Calculated properties

Within harmonic transition-state theory on rev-vdW-DF2, the reaction Mo(NH3)P(PF3)3* → Mo(NH3)P(PF3)2* + PF3* on Mo/N-terminated β-Mo2N(001) (remark: this method missed its lab check on barriers) is found to have a log10 of the forward rate constant in s⁻¹ (200 °C) of 4.6, a log10 of the forward rate constant in s⁻¹ (300 °C) of 6.3, a log10 of the forward rate constant in s⁻¹ (400 °C) of 7.5 and a log10 of the backward rate constant in s⁻¹ (300 °C, per site at unit coverages) of -3.5.
Within harmonic transition-state theory on optB88-vdW//rev-vdW-DF2, the reaction Hf(NH2)(Cp)* + H* → Hf(NH2)* + CpH* on Hf/N-terminated HfN(100) (remark: the same calculation in rev-vdW-DF2 missed its lab check on barriers; close to its periodic image, so may depend on the cell's size; a lower minimum lies just before the saddle; only an estimate, as no saddle converged) is found to have a log10 of the forward rate constant in s⁻¹ (200 °C, per site at unit coverages) of -9.9, a log10 of the forward rate constant in s⁻¹ (300 °C, per site at unit coverages) of -6.0 and a log10 of the forward rate constant in s⁻¹ (400 °C, per site at unit coverages) of -3.3.
the surface reaction SiH2Cl2* → SiHCl2* + H* on silicon-terminated TaSi2(10-12) precovered with 7.9 CH3O/nm² (1.53 nm² of surface per periodic cell) was studied in harmonic transition-state theory on RPBE//rev-vdW-DF2 (remark: the surface itself rearranges; the layer rearranges into a lower form than its reference; an adsorbed state may be short-lived; it may split as it lands; the layer has a lower arrangement that the search missed; counts from the reactant's rearranged layer; the top may be too high, as its layer is in a higher form than the reactant's; the search may have missed a lower arrangement of the layer; may include a further rebuilding of the surface; the barrier may be too low, as DFT didn't follow the whole path; the reactant is unbound in this method, so this means little), where its log10 of the forward rate constant in s⁻¹ (200 °C) equals -10.3, its log10 of the forward rate constant in s⁻¹ (300 °C) equals -6.6 and its log10 of the forward rate constant in s⁻¹ (400 °C) equals -3.9.
the reaction Al(EtCp)(CH3)* → Al(EtCp)* + CH3* on Al-terminated Ni2Al3(10-11) was studied in harmonic transition-state theory on r2SCAN+rVV10//rev-vdW-DF2 (remark: the same calculation in rev-vdW-DF2 missed its lab check on barriers; an adsorbate's ring lies on the surface, and has nearly left its metal; the barrier may be too low, as DFT didn't follow the whole path), where its log10 of the forward rate constant in s⁻¹ (200 °C) equals 9.5, its log10 of the forward rate constant in s⁻¹ (300 °C) equals 10.3 and its log10 of the forward rate constant in s⁻¹ (400 °C) equals 10.8.
the reaction AlHBr2* → AlHBr* + Br* on Al-terminated D023-ZrAl3(110) was studied in harmonic transition-state theory on optB88-vdW//rev-vdW-DF2 (remark: the same calculation in rev-vdW-DF2 missed its lab check on barriers), where its log10 of the forward rate constant in s⁻¹ (200 °C) equals 10.0, its log10 of the forward rate constant in s⁻¹ (300 °C) equals 10.5, its log10 of the forward rate constant in s⁻¹ (400 °C) equals 10.8, its log10 of the backward rate constant in s⁻¹ (300 °C, per site at unit coverages) equals 11.4 and its log10 of the reaction probability per collision from the gas (300 °C) equals 0.0.
the splitting of surface-bound N2H4 into 2 surface-bound NH2 fragments on ruthenium(0001) with a pre-existing oxygen coverage of 5.9 atoms per nm² (surface cell area 1.02 nm²) was studied in harmonic transition-state theory on r2SCAN+rVV10//rev-vdW-DF2 (remark: the same calculation in rev-vdW-DF2 missed its lab check on clean surfaces' barriers), where its log10 of the forward rate constant in s⁻¹ (200 °C) equals 8.5, its log10 of the forward rate constant in s⁻¹ (300 °C) equals 9.3, its log10 of the forward rate constant in s⁻¹ (400 °C) equals 9.9 and its log10 of the backward rate constant in s⁻¹ (300 °C, per site at unit coverages) equals -0.5.
Within harmonic transition-state theory on r2SCAN+rVV10//rev-vdW-DF2, the reaction Pt(CH2CHCH2)2* → Pt(CH2CHCH2)* + CH2CHCH2* on Pt(111) (remark: the same calculation in rev-vdW-DF2 missed its lab check on barriers) is found to have a log10 of the forward rate constant in s⁻¹ (200 °C) of 7.9, a log10 of the forward rate constant in s⁻¹ (300 °C) of 8.9, a log10 of the forward rate constant in s⁻¹ (400 °C) of 9.6, a log10 of the backward rate constant in s⁻¹ (300 °C, per site at unit coverages) of 6.0 and a log10 of the reaction probability per collision from the gas (300 °C) of 0.0.
HCN* → CN* + H* on Rh(100) was studied in harmonic transition-state theory on rev-vdW-DF2 (remark: this method missed its lab check on barriers), where its log10 of the forward rate constant in s⁻¹ (200 °C) equals 7.7, its log10 of the forward rate constant in s⁻¹ (300 °C) equals 8.7, its log10 of the forward rate constant in s⁻¹ (400 °C) equals 9.4, its log10 of the backward rate constant in s⁻¹ (300 °C, per site at unit coverages) equals 6.4 and its log10 of the reaction probability per collision from the gas (300 °C) equals 0.0.
Co(CO)3(NO)* dissociation to Co(CO)2(NO)* and CO* on Al–Co-terminated CoAl(110) with an adlayer of 14.3 Al atoms nm⁻² (0.91 nm² of surface per periodic cell) was studied in harmonic transition-state theory on RPBE//rev-vdW-DF2 (remark: the surface itself rearranges; the layer rearranges into a lower form than its reference; an adsorbed state may be short-lived; only an estimate, as no saddle converged; may be too fast, as any rise to the separated fragments isn't counted), where its log10 of the forward rate constant in s⁻¹ (200 °C) equals 9.0, its log10 of the forward rate constant in s⁻¹ (300 °C) equals 9.7 and its log10 of the forward rate constant in s⁻¹ (400 °C) equals 10.2.
MoO2Cl2* → MoOCl2* + O* on tetragonal MoSi2(112), Si-terminated, 6.5 CH3 nm⁻² precoverage (1.24 nm² of surface per periodic cell) was studied in harmonic transition-state theory on rev-vdW-DF2 (remark: this method missed its lab check on clean surfaces' barriers; the surface itself rearranges; the layer rearranges into a higher form than its reference, and a lower one may exist; it may split as it lands; the layer has a lower arrangement that the search missed; may include a further rebuilding of the surface; may be too fast, as any rise to the separated fragments isn't counted), where its log10 of the forward rate constant in s⁻¹ (200 °C) equals 7.1, its log10 of the forward rate constant in s⁻¹ (300 °C) equals 8.1 and its log10 of the forward rate constant in s⁻¹ (400 °C) equals 8.8.
Within harmonic transition-state theory on optB88-vdW//rev-vdW-DF2, the dissociation of adsorbed NH3 into adsorbed NH2 and H on NH-precovered Al/Ni-terminated NiAl(110) (6.4 NH/nm²) (0.94 nm² of surface per periodic cell) (remark: the same calculation in rev-vdW-DF2 missed its lab check on clean surfaces' barriers; the surface itself rearranges) is found to have a log10 of the forward rate constant in s⁻¹ (200 °C) of 4.2, a log10 of the forward rate constant in s⁻¹ (300 °C) of 5.7 and a log10 of the forward rate constant in s⁻¹ (400 °C) of 6.8.
Within harmonic transition-state theory on r2SCAN+rVV10//rev-vdW-DF2, the Ni(111) surface reaction step NiCl2(s) + Si(CH3)3(s) → NiCl(s) + SiCl(CH3)3(s), with (s) denoting an adsorbed surface species (remark: the same calculation in rev-vdW-DF2 missed its lab check on barriers; only an estimate, as no saddle converged) is found to have a log10 of the forward rate constant in s⁻¹ (200 °C, per site at unit coverages) of -6.8, a log10 of the forward rate constant in s⁻¹ (300 °C, per site at unit coverages) of -3.5, a log10 of the forward rate constant in s⁻¹ (400 °C, per site at unit coverages) of -1.2 and a log10 of the backward rate constant in s⁻¹ (300 °C, per site at unit coverages) of 5.0.